DFT results

Calculations on intermetallic Zr₂Ag₃PdSn₂ (Pn-3m, #224) with r2SCAN yield a calculated density of 9.221 g/cm3, an average nearest-neighbour interatomic distance of 2.918 angstrom, an a-axis lattice constant of 6.739 angstrom, an average distance d_avg from Pd to the 8 nearest atoms of 2.918 angstrom and an average distance d_avg from Ag to the 8 nearest atoms of 2.918 angstrom. Calculations on In on the Al site (In_Al) (site 1 of 3) in ordered Ga₀.₆₂₅Al₀.₃₇₅As₀.₈₇₅Sb₀.₁₂₅ (Pm, #6) (1-in-6 replacement) with r²SCAN+SOC yield a calculated largest spacing between adjacent energy levels near the Fermi level of 0.594 eV and a calculated E_gap (HOMO-LUMO) of 0.594 eV. With PBEsol, we obtain for SrRhAl₄Si₂ (strontium rhodium aluminum silicide) (P4/mmm, #123) an electronic DOS in a window of about ±0.4 eV centered on the Fermi energy of 0.239 states/eV per atom. With LDA+U, we obtain for a (0001)-oriented surface of PuCl₃ (plutonium chloride) (P6₃/m, #176) (8.3 Å thick film) a net spin moment of 1.25 μB per atom. With PBEsol, we obtain for CaLaCo4Ge4 (P4/mmm) a frequency of the lowest Γ-point optical mode (negative values denote imaginary frequencies) of 90.65 cm-1. With PET-OMAD-S (machine-learned potential), we obtain for Li substituting for Cd (site 2 of 4) in MgCd4S2Se3 (Cm) (1 in 12) a ΔE_sub of -0.25 eV. With HSE06, we obtain for Sb on the As site (Sb_As) in AsCu₃S₂Se₂ (Fmm2, #42) (1-in-4 replacement) a ΔE_sub of -0.21 eV. Calculations on PbSnRu₂O₆ (lead tin ruthenium oxide) (R3, #146) with r2SCAN yield an a-axis lattice constant of 5.480 angstrom and a lattice constant c of 14.17 angstrom.